monoclinic GaCl (#12), isolated sheet, layer count 4; rVV10; electron affinity χ 4.82 eV
hexagonal Zr4C2TeSe (#187), Sn dopant on a Zr site (site 1 of 2), 1/16 substitution; r2SCAN+SOC; electronic DOS in a window of about ±0.4 eV centered on the Fermi energy 0.286 states/eV per atom
tetragonal Cu2CaP2 (#139), neutral Ca vacancy, pure-element reservoirs, 25-atom supercell; MACE-MPA-0 (machine-learned potential); ΔEf 2.63 eV
(11-20)-oriented rhombohedral KPF6 surface (#148), 3.7 Å thin film; r²SCAN; electron affinity χ 1.02 eV
TaPd3 (P21/m), (001) surface, 9.0 Å film; HSE06 (remark: doubtful: it includes the strain energy of another functional's geometry); specific surface energy 1.95 J/m²
(100)-oriented tetragonal Ru2TaGe surface (#139), 4.1 Å thin film; r²SCAN; mean NN distance 2.464 Å; slab thickness between the outermost nuclei 2.614 Å; min. internuclear distance 2.428 Å
trigonal TiZrHf2N4 (#156); r²SCAN; calculated energy gap 0.00 eV
monoclinic Ir2CaBaO8 (#5); MACE-MPA-0 (machine-learned potential) (remark: doubtful: the cell and its end members may not have kept one structure); mixing energy relative to BaIrO4 and CaIrO4 in the C2/c structure 15.91 meV/atom
(10-10)-oriented trigonal AlAuNiHf surface (#164), 11.0 Å thin film; WC; WF 3.73 eV
monoclinic AlGaP2 (#8); LDA; hole effective mass (harmonic mean over directions) 0.267 m0
monoclinic AlGa5As5Sb (#6), neutral Ga vacancy (site 4 of 5), pure-element reservoirs, 24-atom supercell; LDA (remark: doubtful: it includes the strain energy of another functional's geometry); ΔEf 2.36 eV
Ti2Co3Al (Cmmm); EAM (force field) (remark: without LO-TO splitting); ω_max(Γ) 308 cm-1
tetragonal In4PtMg (#140), Al dopant on a Pt site, 1/4 substitution; PBEsol; electronic DOS in a window of about ±0.4 eV centered on the Fermi energy 0.306 states/eV per atom
TlGaSe2 (I4/mcm); PBEsol; ΔHf -0.53 eV/atom
Ru3RhPt (P3m1), Ga substituting for Pt (next to 6 Pt, 3 Rh and 3 Ru), 16.7% Ga; r²SCAN; length of lattice vector a 2.717 Å; unit-cell edge length c 21.71 Å; mean dopant–neighbour distance over the 12 closest atoms 2.726 Å; ΔV_atom/V_atom -0.303 %
rhombohedral Bi3S4 (#166), isolated sheet, layer count 2; HSEsol; calculated energy gap 0.00 eV
monoclinic Al4Pt2Ir (#12); HISS; electronic DOS in a window of about ±0.4 eV centered on the Fermi energy 0.112 states/eV per atom
(010)-oriented monoclinic Cd5S3Se2 surface (#8), 8.4 Å thin film; r²SCAN; electron affinity χ 4.19 eV
rhombohedral ZnCoRh2Sc4 (#166), Cu dopant on a Rh site, 1/8 substitution; r2SCAN+rVV10; energy of substitution 1.43 eV
Sc3RuPt2 (P-3m1); HSE06; electronic DOS in a window of about ±0.2 eV centered on the Fermi energy 0.503 states/eV per atom
triclinic Al2Fe3Si3 (#2), Sn dopant on an Al site (15-fold site), 1/8 substitution; r²SCAN (remark: doubtful); total spin moment per cell 1 μB; largest local spin magnetic moment μ_spin 0.994 μB
monoclinic Zn2CdMg3Se6 (#8), neutral Mg vacancy (site 2 of 3), 36-atom simulation cell; r2SCAN+rVV10 (remark: doubtful: the moment doesn't fit the electron count, so bands are partly filled on this k-mesh); total spin moment per cell 1.758 μB; largest local spin magnetic moment μ_spin 0.307 μB
tetragonal Sc5SiSe4 (#87); HSE12s; electronic DOS in a window of about ±0.4 eV centered on the Fermi energy 0.379 states/eV per atom
K2VBr6 (Fm-3m), (111) surface, 11.7 Å film; HSE06 (remark: doubtful); electron affinity χ 5.19 eV